First-principles data

| Crystal | Symmetry | Case | experiment | Method | Remark | Electron effective mass m* [m_e] |
|---|---|---|---|---|---|---|
| ordered Ga0.5Al0.5As0.25Sb0.75 | R3m | -2.25% uniaxial strain along [0001], other dimensions held | - | mBJ | - | 0.22 |
| Al2Te3 | R3 | - | - | GLLB-SC | - | 0.31 |
| CuAu-ordered Ga0.5Al0.5N | P-4m2 | - | - | DFT (PBE) | - | 0.24 |
| Hf5SiN8 | R-3m | - | - | DFT (PBE) | - | 0.34 |
| Cd2Zn3S4Se | R3m | -2.4% biaxial strain in the (0001) plane | - | DFT (PBE) | - | 0.12 |
| Sb2AsPO10 | C2 | -2.25% uniaxial strain along [001] | - | revPBE+D3(BJ) | - | 0.56 |
| elpasolite Cs2LiYCl6 | Fm-3m | - | - | optB88-vdW | - | 1.45 |
| ordered Mg0.5Cd0.25Zn0.25Te | Cm | - | - | DFT (PBE) | - | 0.13 |
| VNbO5 | Pm | +1.6% biaxial strain in the (001) plane, other dimensions held | - | DFT (PBE) | doubtful | 0.76 |
| TlBr | F-43m | on the lattice of TlCl | unstrained TlBr (cubic, Pm-3m): electron mass 0.5 m_e (polaron) | DFT (PBEsol) | - | 0.62 |
| LaLuAl2O6 | R32 | - | - | revTPSS | - | 1.54 |
| LuAl3O6 | R3 | on the lattice of GaAl3O6 | - | r2SCAN meta-GGA | - | 0.49 |
| InGaSSe | R3m | - | - | PBE+D3 | - | 0.12 |
| Pb2TiSnO6 | P4/mmm | - | - | DFT (PBEsol) | doubtful | 0.71 |
| TaVMoO8 | Cm | -1% uniaxial strain along [001] | - | DFT (PBEsol) | - | 1.11 |
| ordered In0.75Ga0.25Se0.5S0.5 | P3m1 | -1.5% biaxial strain in the (0001) plane | - | r²SCAN+D3(BJ) | - | 0.16 |